Q: What does r2SCAN give for orthorhombic BaSiO₃ (P2₁2₁2₁)?
A: The net magnetization is 0.00 μB/atom.

Task: estimate the r2SCAN result for trigonal Y₂Ge₃S₃Br₃ (P3̄1m).
Answer: net magnetization 0.00 μB/atom

Q: What does r2SCAN give for monoclinic CrMnSrCsN₄ (P2₁)?
A: The net magnetization is 0.00 μB/atom.

Task: estimate the r2SCAN+U result for triclinic WLi₄O₅ (P1̄).
Answer: net magnetization 0.00 μB/atom

Task: estimate the r2SCAN result for tetragonal Ni₁₆Ta₆Ge₃Si₄ (I4/mmm).
Answer: net magnetization 0.00 μB/atom

Task: estimate the HSE06 result for orthorhombic Cd₂SiO₄ (Fddd).
Answer: net magnetization 0.00 μB/atom

Task: estimate the r2SCAN result for Ge5Si (Cmc21).
Answer: net magnetization 0.00 μB/atom

Q: What does r2SCAN give for orthorhombic Al₂Be₄O₇ (C222₁)?
A: The net magnetization is 0.00 μB/atom.